4H-carborundum, Be dopant on a C site, 4H polytype, charge -2, on the C site with 4 Si at 1.89 Å, atom: C with 4 Si at 1.84 to 1.91 Å, 3.1 Å from the defect by r2SCAN ΔSCF (remark: such values missed their lab check; metastable, as the same atoms form a lower defect) => core-level C 1s binding-energy shift (relative to the same site in the perfect crystal) -0.98 eV, core-level C 1s binding-energy shift (relative to the mean over C's sites in the perfect crystal) -0.96 eV, initial-state part of the C 1s shift (relative to the same site in the perfect crystal) -0.94 eV, final-state (screening) part of the C 1s shift (relative to the same site in the perfect crystal) -0.04 eV
F2 adsorbed on fluorinated rutile SnO2(110), with 4.7 terminal F and 4.7 bridging F per nm², coverage 0.78 per nm², intact by ωB97M-V//r2SCAN+rVV10 (remark: not checked against measurements; depends on the slab's thickness) => adsorption energy (negative if bound) -0.15 eV
an In vacancy near the interface of Al2O3 on cation-terminated In0.5Ga0.5As(001), 0.3 Å into the In0.5Ga0.5As from interface 2, the lower cation-terminated (001) face of In0.5Ga0.5As against Al2O3, at a site bonded to 2 As + 3 O, Fermi level at the VBM of In0.5Ga0.5As, against tetragonal In by HSE (remark: one site in one model; includes a wider rearrangement of the stack; a hybrid's energy for a metal is a doubtful reference; not checked against measurements) => formation energy (charge +2) 2.78 eV, formation energy (charge -2) 4.26 eV, formation energy (charge -3) 5.07 eV
zirconium monocarbide (Fm-3m), Ge solute, rich limits set by the pure elements or spontaneous vacancies, ignoring other compounds by r²SCAN (remark: this method missed its lab check) => equilibrium activation energy of diffusion by C vacancies, from its most stable site (Zr-rich) 2.92 eV, equilibrium activation energy of diffusion by C vacancies, from its most stable site (C-rich) 4.07 eV
Ga_i in amorphous La₂O₃, charge +3, Fermi level at mid-gap, mean over cells' lowest sites by HSE06 on r2SCAN geometries (remark: not checked against measurements; a learned potential made the glass; the glass settled further in some cells; this method may prefer other sites) => solution energy (against a free Ga atom) -5.00 eV
wurtzite aluminium nitride (P6₃mc), Ga–Zn complex (Ga_Al–Zn_Al), charge +1, spin 1, about Cs symmetry, nucleus: Al with 4 N at 1.87 to 1.90 Å, 3.75 Å from the atom with the most spin, mean of 2 alike by HSE (remark: the isotropic part lacks core polarization) => principal ²⁷Al hyperfine value (smallest in size) -11.3 MHz, principal ²⁷Al hyperfine value (middle in size) -13.0 MHz, principal ²⁷Al hyperfine value (largest in size) -13.3 MHz
earliest first-order saddle point in the aqueous F⁻ cleavage of the Si-Si linkage of Si(SiH₃)(OH)₂-SiH₃, a cluster representing silicon, no further explicit waters, etchant at 1 mol/L, associative path; at this point: Si-F forms by B3LYP-D4/C-PCM => Si-Si distance (bond to the leaving group) 2.341 Å, magnitude of the imaginary frequency 138 cm-1, Si-F distance (forming bond) 2.345 Å, angle between the forming bond and the bond to the leaving group 74 degrees
hafnium zirconate (Pc), N–Si complex (N_O–Si_Hf), polar orthorhombic phase, Hf and Zr in alternate (001) planes, charge 0, spin 1/2, on the O site with 2 Hf and 1 Zr at a mean 2.11 Å, about C1 symmetry, nucleus: Hf with 6 O at 2.10 to 2.22 Å and 1 N at 2.25 Å, 2.25 Å from the atom with the most spin by PBEsol on HSE06 geometries (remark: this charge is never the stable one) => net spin on the atom (in its Voronoi cell) -0.001 electrons
amorphous multicomponent oxide with In, Ga and Zn cations in a mole ratio of 5:1:6, O atom (of those within 4 Å) whose 1s level changes most at an O vacancy (charge 0) by r2SCAN with half a core hole (remark: such values missed their lab check; a learned potential made the glass; some sites may ionize in a larger cell; some sites include a lasting rearrangement of the glass) => shift of the onset of the O K-edge absorption (relative to the same atom without the defect, mean over the 3 sites where it's bonded to 1 Ga and 3 Zn) -0.42 eV, shift of the onset of the O K-edge absorption (relative to the same atom without the defect, mean over the 3 sites where it's bonded to 2 In, 1 Ga and 1 Zn) -0.34 eV, shift of the onset of the O K-edge absorption (relative to the same atom without the defect, mean over the 5 sites where it's bonded to 1 In and 3 Zn) -0.16 eV, shift of the centroid of the O K-edge absorption (relative to the same atom without the defect, mean over 26 sites) -0.09 eV, shift of the centroid of the O K-edge absorption (relative to the same atom without the defect, lowest of 26 sites) -0.60 eV, shift of the centroid of the O K-edge absorption (relative to the same atom without the defect, highest of 26 sites) 0.35 eV
cleavage of the Ge–O bond of the germanium silicate cluster model GeF₃-OSi(OH)₃ by HF₂⁻ in water, 3 further explicit waters, etchant at 1 mol/L, associative path by LC-ωPBE-D3(BJ)/SMD//B3LYP-D4 (remark: this method missed its lab check) => Gibbs energy of the first intermediate relative to the separated reactants (adduct, 25 °C) -56.5 kJ/mol, Gibbs energy of the second transition state relative to the separated reactants (Ge-O forms, 25 °C) -40.1 kJ/mol, Gibbs energy of the second intermediate relative to the separated reactants (adduct, 25 °C) -72.8 kJ/mol, Gibbs energy of the third transition state relative to the separated reactants (3 H transfers, 25 °C) -60.8 kJ/mol, Gibbs energy of the third intermediate relative to the separated reactants (adduct, 25 °C) -62.7 kJ/mol, Gibbs energy of the fourth transition state relative to the separated reactants (Ge-O breaks, 25 °C) -36.3 kJ/mol
non-crystalline GeSe, reaction Ge-Se + H2 → Ge-H + H-Se of one molecule with one Ge-Se bond, at one 2.48 Å bond picked for a low transition state, with the attacked Ge bonded to 2 Se and 2 Ge, and the leaving Se to 2 Ge at an angle of 86° to the bond by r2SCAN+rVV10 (remark: this method missed its lab check on reaction energies; a learned potential made the glass; other bonds change too) => reaction energy (from the free gas and the empty glass, negative if favourable) 0.38 eV
zircon-type hafnium orthosilicate, La–P complex (La_Hf–P_Si), charge -2, C1 symmetry by r²SCAN => mean distance from P to 3 O neighbours (for the defect's P) 1.565 Å, net spin moment 0 μB
the reaction Ta(CH3O)4(NH)* + H* → Ta(CH3O)3(NH)* + CH3OH* on N-terminated ε-TaN(10-11) by rev-vdW-DF2 (remark: this method puts whole depositions too far uphill) => reaction energy (each species adsorbed separately) 0.65 eV
niobium monoarsenide (I4₁md), isolated 0.68 nm thick (112) slab, 6 atomic layers, unlike faces with the top one Nb-terminated, with 3.2 O atoms/nm² adsorbed in an ordered layer on the top face, 300 K, current along [11-1] by r²SCAN (remark: not checked against measurements; magnetic here, unlike the bulk, perhaps spuriously; functionals differ widely on its moments; very sensitive to the Fermi level) => ballistic conductance per width 0.327 G₀/nm, ballistic conductance per cross-sectional area 0.0373 ×10¹⁵ S/m², ratio to the bulk's ballistic conductance per area 1.26, ratio to the bulk's conductivity (at the same constant relaxation time) 0.783, share of the ballistic conductance in the majority spin channel 79 %
nitrogen substituting for oxygen in amorphous InGaZnO₄ generated with a cooling rate of 270 K/ps, at an O site originally bonded to Ga at 1.87 Å, Ga at 1.92 Å, In at 2.18 Å, Zn at 2.22 Å by HISS (remark: a learned potential made the glass; not checked against measurements, and a related check on crystals missed; a single hole may be bound too weakly; one site in one model; may include the glass's own relaxation; includes a lasting rearrangement of the glass) => transition level below conduction band (+1/0) 1.18 eV
hydroxyl-covered monoclinic HfO₂(-111) with OH densities of 2.3 nm⁻² (terminal) and 2.3 nm⁻² (bridging), C atom (bonded to 3 H and N; one of 2 alike) of intact adsorbed SiH3(NMe2), coverage 0.76 per nm² by r2SCAN ΔSCF on r2SCAN+rVV10 geometries (remark: its lab check passed, but had no case like this) => core-level C 1s binding energy (from the vacuum level of the adsorbate-free surface, calibrated to one measured line) 289.87 eV
a-C:H with 36 at.% H (modeled as C₉₆H₅₄), reaction C=C + NH3 → C(NH2)-CH of one molecule with one C=C bond, at one 1.32 Å bond picked as typical, with the attacked C bonded to 3 C, and the double bond's other C to 3 C at angles of 116° and 126° to the bond by r2SCAN+rVV10 (remark: the glass is a bond-switching model) => zero-point correction to the energy of the molecule beside the bond before it reacts (relative to the free gas and the empty glass) 0.06 eV, zero-point correction to the transition-state energy (relative to the free gas and the empty glass) -0.02 eV, zero-point correction to the reaction energy (from the free gas and the empty glass) 0.20 eV
β-Si₃N₄(0001), surface coverage 6.0 NH₂ nm⁻² and 6.0 NH nm⁻², reaction N-AlMe(OiPr)* + NH3 → N-Al(NH2)(OiPr)* + CH4 (co-reactant's ligand exchange; following N-H* + AlMe2(OiPr) → N-AlMe(OiPr)* + CH4; the grafted Al is bonded to one N and two NH2 of the surface), 1.50 nm² cell by HSE06-D3(BJ)//r2SCAN+rVV10 (remark: r2SCAN+rVV10 missed its lab check on barriers; a lower path may exist) => reverse barrier (largest rise from a minimum to a saddle) 1.91 eV
OC(O)CFO* → CFO* + CO₂* on Ir(100) by RPBE//rev-vdW-DF2 => activation barrier from the adsorbed reactant 1.25 eV
monoclinic ZrO2 (P21/c), C on O's site next to Nb on Zr's site, charge -2, at a 4-fold site of O, C1 symmetry, atom: the defect's C, with 1 Nb, 3 Zr and 2 O as neighbours by PBEsol at r2SCAN's lattice => single-atom (Einstein) wavenumber (stiffest axis, with all other atoms held) 725 cm-1
zinc-blende GaAs (F-43m), B on Ga's site next to a vacancy of Ga, charge -1, spin 1, about Cs symmetry, nucleus: As with 1 B at 2.16 Å and 3 Ga at 2.49 Å, 3.56 Å from the atom with the most spin by r2SCAN on HSE06 geometries (remark: the isotropic part lacks core polarization; in a test radical the isotropic part was over 25% off the all-electron value) => isotropic ⁷⁵As hyperfine coupling a 19.5 MHz, axial ⁷⁵As hyperfine coupling b (A∥ = a + 2b) 5.82 MHz
4-atom Nb cluster on a free-standing MoS₂ monolayer with 1/16 of the top-layer S atoms removed, lowest form found, unreacted with the surface by r2SCAN+rVV10 (remark: this method missed its lab check; each separated part has a vacancy of its own; rests on an intact structure that is metastable against reacting with the surface; the flat form isn't level) => binding energy per atom against isolated adatoms (positive if bound) -0.63 eV, energy to detach one atom as an isolated adatom -0.20 eV, energy to split into adsorbed clusters of 2 and 2 atoms -0.36 eV
the product complex of the gas-phase ligand exchange TaH2(CH3)Cl2 + AlH3 → TaH3Cl2 + AlH2(CH3), singlet by r2SCAN-D4//ωB97X-D3(BJ) (remark: not checked against measurements) => enthalpy at 298 K relative to the separated reactants -159.1 kJ/mol
CH3OH adsorbed on Mo(110) precovered with 2.9 (CH3)3CN per nm², 1.75 nm² cell by rev-vdW-DF2 (remark: this method missed its lab check on clean surfaces; the clean surface's cell may differ in width) => change in adsorption energy from the clean surface (positive if weaker) 0.37 eV
Zn at the Ru(0001)/N-terminated WC-type TaN(0001) coincidence interface, one solute atom per 1.01 nm², matched at 16:13 surface cells, rotated by 13.9°, TaN strained by 2.2% and 2.2% by r²SCAN (remark: not checked against measurements; an idealized interface, with no sites tried inside the TaN; the fracture surfaces are metastable) => free-surface segregation energy from a substitutional site in bulk Ru (negative if bound) (solute on the TaN fracture surface) -0.67 eV
clean NiSi(010) surface (indexed in Pnma with b as the shortest axis), surface Ni atom (bonded to 5 Si, and to 2 C of the adsorbate; 0.1 Å above the adsorbate-free surface's top heavy atom) beside reacted Pt(MeCp)Me3 (split into C2H6Pt (on Ni and Si), C6H7 (on Ni and Si) and CH3 (on Si)), coverage 0.89 per nm² by r2SCAN ΔSCF on r2SCAN+rVV10 geometries (remark: its lab check passed, but had no case like this; the thin slab distorts; the surface is metastable, as it has a lower form; its calibration, in a metal, may not carry over; other products may be lower) => core-level Ni 2p3/2 binding energy (from the Fermi level, calibrated to one measured line) 852.82 eV
HCO on F/Rh(111) at an F precoverage of 11.9 atoms/nm², 1.01 nm² cell by r2SCAN+rVV10//rev-vdW-DF2 (remark: the same calculation in rev-vdW-DF2 missed its lab check on clean surfaces; an adsorbed state may be short-lived; the slab's lower magnetic state isn't used) => formation energy (against CH4(g), H2O(g) and H2(g)) 2.16 eV, change in adsorption energy from the clean surface (positive if weaker) 0.88 eV
bare GaN(10-10), surface N atom (bonded to 3 Ga, and to O of the adsorbate; 0.1 Å below the adsorbate-free surface's top heavy atom) beside reacted RuO4 (split into O3Ru (on Ga and N) and O (on Ga)), coverage 1.01 per nm² by r2SCAN+rVV10 (remark: other products may be lower) => shortest bond length N-Ga 1.96 Å, longest bond length N-Ga 1.98 Å, bond length N-O (to the adsorbate) 1.45 Å
Cd-substituted ZnO (P63mc, Zn-site dopant fraction 1.39%, dopant density 5.9×10²⁰ cm⁻³), periodic array of neutral dopants, at the undoped r2SCAN lattice by r²SCAN (remark: not checked against measurements) => mean linear lattice strain if the cell were freed 0.142 %, lattice strain along c if the cell were freed 0.126 %, lattice strain perpendicular to c if the cell were freed 0.150 %, linear lattice strain per dopant density 2.42 Å³, calculated change in the band gap from the dopants' lattice strain alone -0.006 eV
platinum monosilicide (Pnma), isolated 1.79 nm thick (001) slab, 24 atomic layers, both faces Si-terminated and cut 0.66 Å above the next Pt layer, 300 K, current along [010], by projection on atomic spheres by r²SCAN => share of the ballistic conductance (layer 1 from the top, Si) 4.2 %, share of the ballistic conductance (layer 2 from the top, Pt) 7.7 %, share of the ballistic conductance (layer 3 from the top, Pt) 6.3 %, share of the ballistic conductance (layer 4 from the top, Si) 1.9 %, share of the ballistic conductance (layer 5 from the top, Si) 1.6 %, share of the ballistic conductance (layer 6 from the top, Pt) 6.1 %
fully NH-covered TiN(111), with NH on the N sites that continue the bulk lattice, surface N atom (bonded to H and 3 Ti, and to Zn of the adsorbate; 0.1 Å above the adsorbate-free surface's top heavy atom; one of 2 alike) beside the adsorbed product of the step N-H* + ZnEt2 → N-ZnEt* + C2H6, coverage 1.08 per nm² by RPBE ΔSCF on r2SCAN+rVV10 geometries (remark: its lab check passed, but had no case like this; an idealized termination; the product may have lower forms) => core-level N 1s binding energy (from the Fermi level, calibrated to one measured line) 396.83 eV, core-level N 1s binding-energy shift (relative to the substrate's own line) -0.39 eV
a-Ga-Zn-O (cation ratio Ga:Zn = 1:5), O atom (bonded to 2 Ga and 1 Zn; 3.02 Å from the defect) at an O vacancy (charge 0; the missing O was bonded to 2 Ga and 1 Zn; nearest metals Ga at 1.6 Å, Ga at 1.8 Å, Zn at 2.5 Å, Zn at 3.0 Å and Zn at 3.4 Å) by r²SCAN (remark: such values missed their lab check; a learned potential made the glass; the sign means little, as η is near 1) => quadrupole coupling C_Q of ¹⁷O 4.58 MHz, field-gradient asymmetry η 0.92